Computed values

## Sn₂Ge₁₃Si (P3m1, trigonal), neutral Sn-on-Ge antisite defect (site 9 of 13), calculated in a cell of 48 atoms
r2SCAN meta-GGA results
mean outward displacement of first-shell atoms from the defect site: 0.134 Å
maximum host-atom displacement: 0.136 Å

## ZrNiGe (P63mc)
GGA-PBEsol results
remark: without LO-TO splitting
highest phonon wavenumber at q = 0 (without LO–TO splitting): 263 cm-1